DFT results

| Formula | Space group | System | Method | Remark | Result |
|---|---|---|---|---|---|
| gas-phase oxidative addition Ir(EtCp)(CO) + CH3CH2I → Ir(C2H5)(EtCp)I(CO) | - | - | ωB97X-D3(BJ) | - | reaction entropy at 298 K and 1 bar -206.6 J/(mol K); zero-point contribution to the reaction enthalpy 7.6 kJ/mol |
| hexagonal Ti₂AlC | P6₃/mmc | interstitial argon diffusion, Ar replacing and ejecting Al, fast direction in (001) | RPBE + harmonic transition-state theory on rescaled r2SCAN geometries and vibrations | not checked against measurements; one hop wasn't confirmed by a DFT saddle, so a barrier may be higher; a lower path may have been missed; most of the impurity would be trapped at vacancies, so a measured diffusivity would be lower | log10 of the diffusivity in m²/s (100 °C) -12.7; log10 of the diffusivity in m²/s (400 °C) -9.7; log10 of the diffusivity in m²/s (800 °C) -8.3; activation energy of diffusion (Arrhenius slope at 400 °C) 0.49 eV; log10 of the diffusion prefactor D0 in m²/s (400 °C) -6.0 |
| a-InGaZnO (In:Ga:Zn = 2:3:1) | - | O atom (bonded to 4 Ga; 2.54 Å from the defect) at an O vacancy holding two H (charge 0; as two H on metals; the missing O was bonded to 1 In, 2 Ga and 1 Zn; nearest metals Ga at 2.0 Å, Ga at 2.2 Å, In at 2.3 Å, Zn at 2.8 Å and Ga at 3.4 Å) | HSE06 on r2SCAN geometries | such values missed their lab check; a learned potential made the glass | quadrupole coupling C_Q of ¹⁷O 3.59 MHz |
| layer of atomic F on the Ru/Si-terminated CsCl-type RuSi(110) surface | - | F coverage of 9.6 atoms/nm² | rev-vdW-DF2 | this method missed its lab check on pure metals; metastable, as a structure with another adatom moved lies lower | mean adsorption energy per F atom (F taken from gaseous HF minus ½ H2, negative if exothermic) -0.65 eV |
| pristine InP(110) | - | C atom (in C2H5Zn; bonded to 3 H and C) of the adsorbed product of the step ZnEt2 → ZnEt* + Et*, coverage = 0.68/nm2 | r2SCAN+rVV10 | the product may have lower forms | bond length C-H 1.09 Å; bond length C-C 1.53 Å; height above the adsorbate-free surface's top heavy atom 3.0 Å |
| 3C-carborundum | - | magnesium dopant on a silicon site (Mg_{Si}), 3C polytype, charge +1, spin 3/2, about Td symmetry, nucleus: Si with 4 C at 1.88 to 1.89 Å, 3.42 Å from the atom with the most spin, mean of 12 alike | DFT-HSE06 | the isotropic part lacks core polarization | isotropic ²⁹Si hyperfine coupling a 1.40 MHz; axial ²⁹Si hyperfine coupling b (A∥ = a + 2b) -0.10 MHz |
| cubic triniobium aluminide | Pm-3n | randomly placed Nb atoms on Al sites, defect-to-lattice-site ratio 6.2:100, corresponding to 25% of the aluminum positions | DFT-PBEsol | - | shortest distance from Al to the nearest Al 4.43 Å; shortest distance from Al to the nearest Nb 2.86 Å; shortest distance from Nb to the nearest Nb 2.56 Å |
| Rh(100) slab, initially bare, with H surface coverage of 13.9 atoms per square nanometre | - | 1.15 nm² surface cell | r2SCAN+rVV10 | from a provisional projection; its electronic state is in doubt; r2SCAN+rVV10's magnetism here may be an artefact | mean ICOHP of the intact back bonds to Rh before the modification (surface Rh bonded to 2 H of the added atoms) -1.33 eV; mean ICOHP of the intact back bonds to Rh after the modification (surface Rh bonded to 2 H of the added atoms) -1.18 eV |
| α-gallium mononitride | - | iron-indium pair (Fe_{Ga}–In_{Ga}), charge +1, spin 2, about Cs symmetry, nucleus: N with 1 Fe at 1.94 Å and 3 Ga at 1.98 to 1.99 Å, 1.94 Å from the atom with the most spin | DFT-HSE06 | - | principal ¹⁴N hyperfine value (smallest in size) 2.90 MHz; principal ¹⁴N hyperfine value (middle in size) 5.34 MHz; principal ¹⁴N hyperfine value (largest in size) 7.45 MHz; core-polarization part of the isotropic ¹⁴N hyperfine coupling -0.93 MHz |
| cubic cobalt monosilicide | P2₁3 | randomly placed interstitial O atoms, 6.2 per 100 host sites, ferromagnetic initial configuration, static lattice, directionally averaged, two-current model | r2SCAN + Kubo-Greenwood on PBEsol geometries | not checked against measurements; spin mixing could raise it; unreliable and perhaps mostly an artifact, as the method gives even the perfect crystal a sizable resistivity; the host has few or slow carriers, so it may be off severalfold; this functional tends to overestimate metals' moments | residual resistivity 545 μΩ cm; residual resistivity per defect concentration 87 μΩ cm per % of sites |
| bare Ru(0001) | - | band of the skeletal bend at C bonded to Ni, O and Ru (mixed with the skeletal bend at Ni bonded to three C and three Ru; the lower in wavenumber of 2 such; one mode per cell) at the reacting site after the step Ni(CO)4 → Ni(CO)3* + CO*, 1.0 nm² cell | rev-vdW-DF2 | not checked against measurements; the product may have lower forms | infrared intensity (per cell, field normal to the surface) 0.0 km/mol |
| amorphous Ga-Zn-O with Ga:Zn = 1:1 | - | O atom (of a hydroxyl; neighbours Ga at 1.98 Å (which has 5 O), Zn at 2.08 Å (5 O), Zn at 2.25 Å (5 O); H at 0.983 Å; 0.98 Å from the defect) at interstitial H (charge +1; as a hydroxyl; nearest metals Zn at 2.5 Å, Ga at 2.5 Å, Zn at 2.5 Å, Zn at 2.6 Å and Ga at 2.8 Å) | r2SCAN with a full core hole | such values missed their lab check; a learned potential made the glass; includes a lasting rearrangement of the glass | shift of the onset of the O K-edge absorption (relative to the same atom without the defect) 1.45 eV; shift of the centroid of the O K-edge absorption (relative to the same atom without the defect) 0.73 eV |
| the gas-phase abstraction Rh(acac)(cod) + CH3 → Rh(cyclo[CH2CH2CHCHCH2CHCHCH])(acac) + CH4 | - | acac: acetylacetonate, cod: 1,5-cyclooctadiene | PW6B95-D3(BJ)//ωB97X-D3(BJ) | the same calculation in ωB97M-V missed its lab check on transition metals' reaction enthalpies | reaction enthalpy at 298 K -78.9 kJ/mol |
| α-Al2O3 | R-3c | Hf on Al's site next to Mg on Al's site, charge 0 | DFT-r2SCAN | - | Bader charge of Al (one atom 2.7 Å from the defect's centre) 2.51 e; Bader charge of Al (one atom 2.9 Å from the defect's centre) 2.51 e; Bader charge of O (one atom 3.0 Å from the defect's centre) -1.65 e; Bader charge of O (one atom 3.1 Å from the defect's centre) -1.60 e; Bader charge of O (one atom 3.2 Å from the defect's centre) -1.65 e; Bader charge of O (one atom 3.3 Å from the defect's centre) -1.55 e |
| Ir(CH₂CHCH₂) on the Si-terminated IrSi(011) surface (axes b < a < c) with a precoverage of 2.5 Cl per nm² | - | surface cell area 1.57 nm² | rev-vdW-DF2 | - | net Bader charge on the adsorbate -0.39 e; work function change on adsorption -0.36 eV; highest harmonic wavenumber of the adsorbate 3120 cm-1 |
| polar Pca2₁ ZrO₂ with cation-site fractions of 12.5% Sc and 6.25% Mo | - | unstressed, a single quasi-random Zr₂₆Sc₄Mo₂O₆₄ supercell, uniform P reversal in which polar and spacer layers trade places | DFT (LDA) | not checked against measurements | energy of the reversed state relative to the start, with the dopants left in place 0.1 meV per formula unit; spontaneous polarization (half the charge switched along c) 54.0 μC/cm² |